Compound, Case, Method, Remark, "Log10 of the net rate per site in s⁻¹, ignoring competing reactions (250 °C)", "Log10 of the net rate per site in s⁻¹, ignoring competing reactions (400 °C)", "Log10 of the net rate per site in s⁻¹, ignoring competing reactions (550 °C)"
amorphous SiO2 with 4.1 OH/nm², "reaction O-H* + MoOF4 → O-MoOF3* + HF at a full inhibitor layer of bis(dimethylamino)dimethylsilane (bound by SiMe2(NMe2)2 + H* → SiC4H12N* + C2H7N; 2.1 per nm²), cell footprint 1.45 nm², gas pressure set to 10 Pa", transition-state theory on r2SCAN+rVV10, not checked against measurements; one patch of a glass that a learned potential made; the slab has a lower form; with estimated vibrations, -1.5, -1.4, -1.3